First-principles data

Pd3Au13 (Amm2)
functional: r²SCAN
nearest-neighbour bond length d(Pd–Au): 2.84 angstrom
nearest-neighbour spacing d(Au–Au): 2.85 angstrom

La3AgAu2 (P4/mmm)
functional: r²SCAN
nearest-neighbour bond length d(La–Au): 3.23 angstrom
nearest-neighbour bond length d(La–Ag): 3.32 angstrom

LaZrFe2Ge2C (Cm)
functional: r²SCAN
nearest-neighbour bond length d(Fe–C): 1.90 angstrom
nearest-neighbour bond length d(Zr–C): 2.39 angstrom
nearest-neighbour bond length d(Fe–Ge): 2.41 angstrom
nearest-neighbour bond length d(La–C): 2.74 angstrom

UVP (Pnma)
functional: r²SCAN
nearest-neighbour bond length d(V–P): 2.42 angstrom
nearest-neighbour spacing d(U–U): 2.60 angstrom

Mn6CoNi (P4/mmm)
functional: r²SCAN
nearest-neighbour bond length d(Mn–Co): 2.60 angstrom
nearest-neighbour spacing d(Mn–Mn): 2.60 angstrom
nearest-neighbour bond length d(Mn–Ni): 2.60 angstrom

(H3O)SbBr6·2H2O (P21/c)
functional: r²SCAN+rVV10
nearest-neighbour bond length d(O–H): 0.97 angstrom
nearest-neighbour bond length d(H–Br): 2.39 angstrom
nearest-neighbour bond length d(Sb–Br): 2.57 angstrom

Ca5Ga2Sn (I4/mcm)
functional: r²SCAN
nearest-neighbour spacing d(Ga–Ga): 2.50 angstrom
nearest-neighbour bond length d(Ca–Ga): 3.13 angstrom
nearest-neighbour bond length d(Ca–Sn): 3.39 angstrom

SrPuBr6 (R-3)
functional: r²SCAN+rVV10
nearest-neighbour bond length d(Pu–Br): 2.76 angstrom
nearest-neighbour bond length d(Sr–Br): 3.05 angstrom

Y5Sc5Sn6 (Amm2)
functional: r²SCAN
nearest-neighbour bond length d(Sc–Sn): 2.97 angstrom
nearest-neighbour bond length d(Y–Sn): 3.03 angstrom

BaPt3In2 (P6/mmm)
functional: r²SCAN
nearest-neighbour bond length d(Pt–In): 2.74 angstrom
nearest-neighbour bond length d(Ba–In): 3.43 angstrom

NaPb2YBr8 (P2/m)
functional: r²SCAN+rVV10
nearest-neighbour bond length d(Y–Br): 2.80 angstrom
nearest-neighbour bond length d(Pb–Br): 2.92 angstrom
nearest-neighbour bond length d(Na–Br): 2.94 angstrom

K2NpI2Cl4 (I4/mmm)
functional: r²SCAN+U
nearest-neighbour bond length d(Np–Cl): 2.58 angstrom
nearest-neighbour bond length d(Np–I): 3.04 angstrom
nearest-neighbour bond length d(K–I): 3.74 angstrom